Y3Pt5Cu2 (space group P4/mbm); r2SCAN; NN Pt–Cu separation: 2.53 Å; NN Y–Cu separation: 2.78 Å; NN Y–Pt separation: 2.92 Å
monoclinic LiYO<sub>2</sub> (space group #14); r2SCAN shifted to the HSE06 gap; refractive index along the b axis at 589 nm: 1.83; refractive index at 589 nm in a direction 43° from the a axis: 1.83; refractive index n for 589 nm light polarised at 14° to the c axis: 1.86
Ba2ZnCoO2Te2 (space group P3m1); r2SCAN+rVV10; ab-plane hole mass: 2.0 m_e
rhombohedral Li<sub>2</sub>GeWO<sub>6</sub> (space group #146); r2SCAN; mean atomic volume: 10.2 Å3/atom